r2SCAN+rVV10 run on GaBa3S4Cl in Pnma, no. 62 finished: phonon free energy F_ph(50 K) = 28 meV/atom, phonon free energy F_ph(100 K) = 23 meV/atom, phonon free energy F_ph(200 K) = 0.0 meV/atom, phonon free energy F_ph(298 K) = -33 meV/atom, phonon free energy F_ph(600 K) = -179 meV/atom, phonon free energy F_ph(1000 K) = -432 meV/atom
r2SCAN+rVV10 run on Lu2BaTe4 in Pnma, no. 62 finished: phonon free energy F_ph(50 K) = 16 meV/atom, phonon free energy F_ph(100 K) = 9 meV/atom, phonon free energy F_ph(200 K) = -22 meV/atom, phonon free energy F_ph(298 K) = -65 meV/atom, phonon free energy F_ph(600 K) = -240 meV/atom, phonon free energy F_ph(1000 K) = -532 meV/atom
r2SCAN+rVV10 run on SnPb7Te8 in Fm-3m, no. 225 finished: phonon free energy F_ph(50 K) = 10 meV/atom, phonon free energy F_ph(100 K) = -1 meV/atom, phonon free energy F_ph(200 K) = -39 meV/atom, phonon free energy F_ph(298 K) = -90 meV/atom, phonon free energy F_ph(600 K) = -290 meV/atom, phonon free energy F_ph(1000 K) = -616 meV/atom
r2SCAN run on Rb2H3PO8Se in Pc, no. 7 finished: phonon free energy F_ph(50 K) = 115 meV/atom, phonon free energy F_ph(100 K) = 112 meV/atom, phonon free energy F_ph(200 K) = 100 meV/atom, phonon free energy F_ph(298 K) = 81 meV/atom, phonon free energy F_ph(600 K) = -6 meV/atom, phonon free energy F_ph(1000 K) = -168 meV/atom